Within GGA-PBEsol, titanium aluminide (P4/mmm) (L1_0, shear on (110) along [1-10] with the remaining stress components relaxed to zero) (remark: not checked against measurements) is found to have an engineering shear strain at peak shear stress of 22.4 %. Within PBE0-D3(BJ) on r²SCAN+rVV10 geometries, the reaction Mg-O + NH3 → Mg-NH2 + H-O of one molecule with one Mg-O bond in amorphous-phase CaMgSi2O6 (at one 2.19 Å bond picked as typical, with the attacked Mg bonded to 6 O, and the leaving O to 1 Si, 2 Mg and 1 Ca at angles of 93°, 113° and 138° to the bond) (remark: barely checked against measurements; a learned potential made the glass; other bonds change too; probably about 0.2 eV too low, to judge by coupled cluster on molecules; the search is unsure in glasses with a metal) is found to have a ΔE‡ (relative to the separated gas molecule and glass) of 1.65 eV. interstitial Si near the interface of Si4O5N2 on Si(001) (1.6 Å into the Si from interface 1, bonded to 1 N + 1 O + 1 Si at charge +2, bonded to 2 Si at charge -1) was studied in r2SCAN meta-GGA (remark: one site in one model; the defect moves or rebonds away from this site; its depth differs with its charge; the same calculation in HSE06 missed its lab check), where its effective Hubbard correlation energy U of the defect at charge +1 equals -1.20 eV and its effective Hubbard correlation energy U of the defect at charge 0 equals 2.61 eV. The Ti–C complex (Ti_Zr–C_O) in baddeleyite (zirconia) (lowest-energy configuration for each charge state) was studied in r2SCAN meta-GGA (remark: its two charges lie on unlike sites or axes; not checked against measurements), where its (2+/2−) CTL above the VBM equals 2.42 eV, its pressure coefficient of the (+2/-2) transition level relative to the valence band maximum equals 13 meV/GPa and its ∂(E_CBM − ε(+2/-2))/∂P equals -12 meV/GPa. Within HSE06 hybrid DFT, Si on Hf's site next to Zr on Hf's site in monoclinic HfO2 (P21/c) (charge -1, spin 1/2, about C1 symmetry, nucleus: Si with 3 O at 1.67 to 1.70 Å, part of the defect and with the most spin) (remark: the isotropic part lacks core polarization) is found to have a ²⁹Si A-tensor principal component of least magnitude of -1685 MHz, a middle principal silicon-29 HFC value by magnitude of -1686 MHz and a largest-magnitude principal value of the ²⁹Si hyperfine tensor of -1866 MHz. Within r²SCAN on HSE06 geometries, the vacancy–Ca complex (V_Ga–Ca_Ga) in β-gallium oxide (charge -1, spin 1/2, on the Ga site with 4 O at a mean 1.84 Å and the Ga site with 6 O at a mean 2.00 Å, about C1 symmetry, nucleus: Ga with 6 O at 1.93 to 2.18 Å, 2.18 Å from the atom with the most spin) (remark: the isotropic part lacks core polarization; in a test radical the isotropic part was over 25% off the all-electron value) is found to have an A_iso(⁶⁹Ga) of -14.0 MHz and an axial hyperfine coupling constant b of ⁶⁹Ga (with A∥ = a + 2b) of 1.70 MHz. A C atom (bonded to 3 H and N; one of 4 alike) of intact adsorbed W(NtBu)2(NMe2)2 on clean Mo(110) (surface coverage 0.65 nm⁻²) was studied in RPBE ΔSCF on r²SCAN+rVV10 geometries (remark: not checked against measurements; partly dissociated, with a bond stretched by over 18%; at best metastable, as a reacted form is lower), where its core-level C 1s binding-energy shift (relative to C bonded to 3 H and N in gaseous W(NtBu)2(NMe2)2, after adding the adsorbate-free surface's work function) equals -1.10 eV. Within RPBE on r²SCAN+rVV10 geometries, one Sc atom on free-standing monolayer h-BN with a four-atom hole (one N and its three neighbours) whose 6 rim atoms each carry one H (remark: the same calculation in r2SCAN+rVV10 missed its lab check; a lower state that displaces an atom of the sheet isn't counted) is found to have a binding strength at the deepest site, measured from the isolated atom (positive if bound) of -0.07 eV and an energy at the most stable site relative to an adatom on the pristine sheet of 0.01 eV. the reaction N2O* → NO* + N* on Ir(111) precovered with 7.8 CO per nm² (1.03 nm² cell) was studied in harmonic transition-state theory on RPBE//rev-vdW-DF2 (remark: the barrier may be too high, as the path starts above the reactants' lowest state; the layer rearranges into a higher form than its reference, and a lower one may exist), where its log10 of the reverse rate coefficient in s⁻¹ per surface site at 300 °C, for unit coverages of the reacting species equals 1.6 and its log10 of the reactive sticking coefficient at 300 °C, neglecting site blocking by the layer equals -17.8. Within ωB97X-D3(BJ), the gas-phase ligand-exchange TS for SiH2I2 + In(CH3)3 → SiHI2CH3 + InH(CH3)2 (on the singlet potential energy surface) is found to have a d(Si–H) of the breaking bond of 1.53 Å, a Mayer bond order for the Si-H bond being cleaved of 0.69, a d(In–C) of the breaking bond of 2.36 Å, a Mayer bond order for the In-C bond being cleaved of 0.44, a forming Si–C bond length of 2.20 Å and a Mayer bond order of the incipient Si···C bond of 0.68. Within HSE06 on r²SCAN geometries, an O atom (bonded to 5 Zn at 1.93 to 2.16 Å) in amorphous In-Zn-O with In:Zn = 1:2 (no defects, quench #4) (remark: such values missed their lab check; a learned potential made the glass) is found to have a ¹⁷O C_Q of 3.01 MHz. Within r²SCAN+rVV10, an unsupported 6-cation-layer Hf0.5Zr0.5O2 (101) slab cleaved from the tetragonal P42/nmc phase (orientation indexed in a 3.6 × 3.6 × 5.2 Å cell, Hf/Zr plane-by-plane ordering, bare, Dy_Hf (2) with V_O (1) per 45 Å² cell, dopants in the middle of the film) (remark: not checked against measurements; the doped film is only metastable; includes a rearrangement of a face) is found to have a doping energy per Dy atom, bixbyite Dy2O3 source and m-HfO2 sink of -0.214 eV per Dy and a vacuum-level step change abs(ΔE_vac(doped) − ΔE_vac(undoped)) of 0.46 eV.